Computed values

1. Na2Se (Cmce): r2SCAN+rVV10 formation energy -1.18 eV per atom [experiment: Na2Se (Fm-3m): formation enthalpy -337.7 kJ/mol, or -1.1667 eV/atom (298.15 K)]